Calculated properties

According to r²SCAN, Pt in an interstitial position (Pt_i) in sapphire (alumina) (net spin 0 μB at charge +4 and 1 μB at charge +3) (remark: the same atoms are lower as another defect; an unsure charge correction; such values missed their lab check) has a free-to-bound emission linewidth at 0 K (electron capture in charge state +4) of 0.85 eV. According to DD-r²SCAN, Os on Ti's site in rutile TiO2 [P42/mnm] (net spin 2 μB at charge 0 and 1 μB at charge -1) (remark: depends on the cell's size; the host also self-traps holes; such values missed their lab check) has a free-to-bound emission linewidth at 0 K (hole capture in charge state -1) of 0.43 eV.